Computed values

rutile MgF2 (P42/mnm), Rh on Mg's site / HSE06 / d_min(Rh–F), q = -1 2.21 Å / magnitude of the Rh displacement from its lattice site for defect charge -1 0.00 Å